BaSrAu3 (Amm2, #38) by LDA (remark: doubtful: it includes the strain energy of another functional's geometry) => E_mix (ref. Ba2Au3 and Sr2Au3, both Cmcm) 7.143 meV per atom